Computed values

formula; space group; theory; remark; energy relative to the P1 structure [meV/atom]
trigonal Se1 Te1 Zr1; P3m1, no. 156; DFT (LDA); doubtful: it includes the strain energy of another functional's geometry; -8.09
trigonal Mo1 Se1 Te1; P-3m1, no. 164; rev-vdW-DF2; -; -41.44
rutile tin dioxide; P4_2/mnm, no. 136; DFT-PBEsol; -; -451.9